At the DD-r2SCAN level, a chromium atom occupying a hafnium lattice site (Cr_Hf) in HfO4Zr (space group Pc, monoclinic) (spin-polarized, total moment 2 μB at charge state 0 and 3 μB at charge state -1) shows an offset ΔQ of the potential energy curve minima for charge states 0 and -1 of 2.49 amu^½ Å and a max. atomic displacement, 0/-1 of 0.24 Å.
According to r2SCAN+rVV10, wurtzite-type GaN with beryllium substituted on 12.5% and titanium on 12.5% of the cation sites (unstressed, one Ga36Be6Ti6N48 SQS, uniform polarity inversion across the flat-layer hexagonal state) (remark: not checked against measurements) has an energy barrier to polarisation reversal, ΔEb of 338.3 meV per formula unit, an energy of the switched state referenced to the as-built state, dopants staying on the same sites of 1.1 meV per formula unit and a spontaneous polarization Ps (half the switched charge along c) of 134.0 μC/cm².
According to LC-ωPBE-D3(BJ)/SMD//B3LYP-D4, the Si-Si bond oxidation of SiF3-SiF3 (silicon cluster model) by H2O2 in aqueous solution (3 addl. explicit H2O, 1 M etchant, alt. path (not lowest found), stepwise oxidation) (remark: this method missed its lab check) has a ΔG‡(25 °C, largest rise from reactants or any earlier minimum) of 38.8 kJ/mol.
At the rev-vdW-DF2 level, SiHCl2 adsorbed on Si-terminated tetragonal MoSi2(112) precovered with 4.0 PF3 per nm² (1.24 nm² cell) (remark: an adsorbed state may be short-lived; the layer has a lower arrangement that the search missed; the search may have missed a lower arrangement of the layer) shows a d_min(Si_ads-Si_surf) of 2.40 Å, a largest Cl-Si bond length inside the adsorbate of 2.11 Å and a Si–H bond distance in the adsorbate of 1.50 Å.
According to r2SCAN ΔSCF on r2SCAN+rVV10 geometries, an O atom (bonded to H and C, and to Pt of the surface) of intact adsorbed iPrOH on bare Pt(111) (coverage 0.94 per nm²) has an O 1s binding energy (referenced to the Fermi level, calibrated to one measured line) of 532.11 eV.
At the LAK on r2SCAN geometries level, an H atom (of a hydroxyl; nearest O at 1.012 and 1.62 Å; its O has Ga at 1.91 Å (which has 4 O), Zn at 2.23 Å (5 O), In at 2.30 Å (6 O)) at interstitial H (charge +1; as a hydroxyl; nearest metals Ga at 2.2 Å, Zn at 2.4 Å, Zn at 2.6 Å, Ga at 2.9 Å and In at 2.9 Å) in amorphous mixed oxide of indium, gallium and zinc in the atomic proportions 2:1:3 (remark: such values missed their lab check, which had only other elements; a learned potential made the glass) shows an electric quadrupole coupling constant C_Q of the ²H nucleus of 0.165 MHz and an asymmetry ηQ of the quadrupole coupling tensor of 0.06.
According to PBEsol ΔSCF on r2SCAN+rVV10 geometries, an O atom (in C10H10O3Y; bonded to O and C; one of 2 alike) of the adsorbed product of the step O-Y(C5H5)2* + O3 → O-Y(C5H5)(C5H5O3)* (earlier: YCp3 binds at O-H and loses Cp as CpH) on α-cristobalite SiO2(101) with 4.9 single silanols per nm² (coverage 0.61 per nm²) (remark: not checked against measurements; the product may have lower forms; less sure, as electrons probably drifted into a level that the hole pulls down) has a ΔBE(O 1s) vs. O bonded to O in O3(g) of -2.94 eV.
According to rev-vdW-DF2//r2SCAN+rVV10, initially bare Nb(110), after adsorbing 4.3 N per nm² (0.92 nm² cell) (remark: r2SCAN+rVV10 missed its lab check on level shifts) has a WF of 4.45 eV and a change in work function from the unmodified surface of -0.27 eV.
At the HSE06 on r2SCAN+rVV10 geometries level, Hf0.5Zr0.5O2 (polar orthorhombic Pca2₁) doped with Lu on 6.25% of the cation sublattice and charge-balanced by vacancies on 1.56% of O sites (film orientation (111), -2% biaxial strain, single quasi-random Hf15Zr15Lu2O63 supercell, lowest unconstrained path located for switching 32 formula units) shows a computed VBM–CBM gap (at the transition state) of 4.99 eV.
At the r2SCAN+rVV10 + transition-state theory with a kT/h prefactor level, a threefold-coordinated Si atom with one dangling bond and three C neighbours, near the interface between SiO2 and 4H-SiC(11-20) (0.8 Å into the 4H-SiC from interface 1, total charge 0, reaction: Si-H + H2O → Si-OH + H2) (remark: one path at one site in one model; more than one step, with one saddle converged; the products have a lower arrangement; not checked against measurements) shows a decadic logarithm of the ZPVE-corrected rate constant of the reverse reaction in s⁻¹ at 125 °C of 9.1 and a decadic logarithm of the ZPVE-corrected rate constant of the reverse reaction in s⁻¹ at 400 °C of 10.9.
At the ωB97M-V/SMD//B3LYP-D4 level, the aqueous cleavage of the Ge-Ge bond of Ge(GeH3)(OH)2-GeH3 (a cluster model of germanium) by HF2⁻ (6 further explicit waters, etchant at 1 mol/L, associative path) (remark: this method missed its lab check) shows an electronic energy of the reactant complex relative to the isolated reactants of -40.5 kJ/mol, an electronic energy of TS1 (Ge–F bond formation and 2 H transfers) relative to the separated reactants of 6.7 kJ/mol, an electronic energy of the first intermediate (adduct) relative to the separated reactants of -12.6 kJ/mol, an electronic energy of transition state 2, where the germanium–germanium bond breaks, relative to infinitely separated reactants of 62.4 kJ/mol, an INT2 electronic energy relative to infinitely separated reactants (bond broken, new substituent on the central atom) of 62.3 kJ/mol and an electronic energy ΔE of the third TS (transfer of H) measured from the isolated reactants of 65.0 kJ/mol.
According to rev-vdW-DF2, In adatom defect on a suspended 1T-PtS2 monolayer (remark: not checked against measurements) has a formation energy for q = 0 with μ_In = E(bulk In) of 0.57 eV.